First-principles data

| crystal | system | method | remark | log10 of the first-order rate constant for reaction of the adsorbed species, in s⁻¹, at 250 °C |
|---|---|---|---|---|
| methylated amorphous SiO2 (a model of SiOCH), with 2.8 Si-CH3 and 1.4 OH per nm² | reaction O-H* + Mo(NtBu)2(NMe2)2 → O-Mo(NtBu)(NHtBu)(NMe2)2* (Mo(NtBu)2(NMe2)2 = bis(tert-butylimido)bis(dimethylamido)molybdenum), 1.45 nm² cell, gas at 10 Pa | transition-state theory on rev-vdW-DF2//r2SCAN+rVV10 | this method missed its lab check on sticking probabilities; one patch of a glass that a learned potential made; the slab may have a lower form; with estimated vibrations | 8.7 |